Formula  Space group  Case  Functional  Remark  Mean distance from the As site to its 4 nearest neighbours [Å]
ordered InAs0.625Sb0.375  No. 6  -  GGA-PBE  -  2.713
ordered Ga0.5Al0.5As0.25Sb0.75  No. 6  -  GGA-PBEsol  -  2.513
CsH2AsO4  No. 4  -  GGA-PBE  -  1.730
ordered In0.75Al0.25As  No. 8  -  GGA-PBEsol  -  2.591
Ag3AsO4  No. 218  fixed Ag3PO4 cell  GGA-PBE  doubtful  1.718
Pt2Bi3As  P21  -  GGA-PBEsol  -  2.626
NiAsS3  C2/m  -  rev-vdW-DF2  -  2.498
ordered In0.25Al0.75As  No. 6  -  r²SCAN  -  2.505